First-principles data

Ru(0001) at a terrace loading of 1.0 I/nm², etch step *Ru + *I → RuI(g) (the Ru is an adatom, and takes I from the terrace), 1.01 nm² surface cell; r²SCAN+rVV10 (remark: the saddle covers only part of the step); q_Bader(I, reacting atom) at the TS -0.24 e